First-principles data

AgMgScSe$_3$ (space group Cm) by PBEsol => atomic volume 26.5 Å^3/atom
AuNiP (space group P4/nmm) by PBEsol => lowest zone-centre optic mode frequency (negative when imaginary) 41.15 1/cm
wurtzite-stannite Cu$_2$GeS$_4$Zn (space group Pmn2$_1$), uniaxially strained by -1.6% along [010] by r2SCAN => longest Cu–neighbour distance in the first coordination sphere 2.295 Å, mean ε$_{trans}$ 0.463 %
ordered Mg$_{0.5}$Zn$_{0.25}$Cd$_{0.25}$O (space group C2/m) by r2SCAN => atomic volume 10.4 Å^3/atom
ordered Cd$_{0.6}$Zn$_{0.4}$S$_{0.2}$Te$_{0.8}$ (space group Cm) by PET-OMat-S (machine-learned potential) (remark: without LO-TO splitting) => top zone-centre optical mode 265 1/cm
WTi2S6 (space group P-31m) by HSE06 => largest single-site spin moment (m$_{max}$) 1.378 μ_B
CaMn$_2$O$_5$ (space group Pmmn), uniaxially strained by +1% along [001] by r2SCAN => atomic volume 10.4 Å^3/atom
OsNi12Ga3 (space group P4/mmm) by r2SCAN => crystallographic density D$_x$ 10.29 g cm⁻³, mean nearest-neighbour (NN) spacing 2.487 Å, lattice parameter along the a axis 3.547 Å, lattice parameter c 14.16 Å, average Os-site bond length (12 nearest neighbors) 2.502 Å
CoIr$_2$Mn$_{13}$ (space group P4/mmm) by PBEsol (remark: doubtful) => formation energy per atom -0.09 eV per atom
Mn$_4$NbW (space group P$\bar{3}$m1), +1% (0001) biaxial strain by HSE06 => calculated band gap 0.00 eV
PbV$_2$ (space group I4/mmm) by PBEsol => electronic DOS in a window of about ±0.2 eV centered on the Fermi energy 0.679 states/eV per atom, ⟨v$_F$⟩ 2.993 10⁵ m/s
MgS$_2$Zr (space group P6$_3$/mmc) by GW (G0W0@r²SCAN) => calculated smallest valence-to-conduction band gap at the same k-point 1.507 eV